First-principles data

r2SCAN meta-GGA predicts that Ru at the Σ9 (221)[1-10] symmetric tilt grain boundary in fcc Rh (substituting for Rh, 2.31 solute atoms per nm²) has a shortest Ru-Rh distance of 2.66 Å, a Bader charge of the Ru solute of 0.26 e and an expansion normal to the boundary, relative to the clean one of 0.00 Å.